β-silicon nitride, Mg-vacancy pair (Mg_Si–v_N), charge state +1, Cs symmetry
functional: RPBE at r²SCAN's lattice
average Mg–N bond length over 3 bonds to the defect Mg: 1.935 Å